a Si dangling bond (backed by three C) near the interface of nitrided SiO2 on the polar faces of 4H-SiC (0.7 Å into the 4H-SiC from interface 1, the Si face, (0001), of 4H-SiC against nitrided SiO2, total charge +1, reaction: Si-H + H in a bond of the channel → bare Si + H2) was studied in HSE06 (remark: one path at one site in one model; the bonds that change differ from those named; this method missed its lab check), where its forward barrier height equals 0.64 eV, its ETS − EFS equals 1.11 eV and its total-energy change from initial to final state equals -0.47 eV.